First-principles data

Calculations on a (010)-oriented surface of RbVO3 (Pbcm, No. 57) (22.6 Å film) with DFT-PBEsol yield an E_surf of 0.2 J/m2.

Calculations on the (11-20) surface of PtAu2 (P-3m1) (7.1 Å film) with vdW-DF2 (remark: doubtful: it includes the strain energy of another functional's geometry) yield an E_surf of 1.0 J/m2.

Calculations on a (100)-oriented surface of MgNd2Ni2 (P4/mbm, No. 127) (3.7 Å film) with LDA+U (remark: doubtful: it includes the strain energy of another functional's geometry) yield an E_surf of 1.2 J/m2.

Calculations on a (110)-oriented surface of SrCa4Mg (P4/mmm, No. 123) (8.5 Å film) with PET-MAD-S 1.6 (machine-learned potential) yield an E_surf of 0.5 J/m2.

With DFT (LDA), we obtain for the (010) surface of Pb3SnS4 (P21/m) (8.3 Å film) (remark: doubtful: it includes the strain energy of another functional's geometry) an E_surf of 0.4 J/m2.

Calculations on a (11-20)-oriented surface of Pb2Cd2SnSe5 (R-3m, No. 166) (4.2 Å film) with DFT-HSE06 (remark: doubtful: it includes the strain energy of another functional's geometry) yield an E_surf of 0.1 J/m2.

Calculations on the (010) surface of Na4GaI5 (C2/m) (9.1 Å film) with PET-OMat-S (machine-learned potential) yield an E_surf of 0.2 J/m2.

With DFT-PBEsol, we obtain for the (101) surface of Lu2BiO2 (I4/mmm) (7.2 Å film) an E_surf of 1.0 J/m2.